First-principles data

Crystal & System & Functional & Shortest bond length from Cu to the ligand's carbonyl O [Å] & Longest bond length from Cu to the ligand's carbonyl O [Å] & Cu–OH₂ distance [Å] \\
\hline
[Cu(C5H7O2)(H2O)] in aqueous solution & distorted T-shaped, singlet, ligand bound by 2 carbonyl O; ligand, in any protonation state: acetylacetonate & B3LYP-D4/C-PCM with no outer waters & 1.943 & 2.105 & 1.986 \\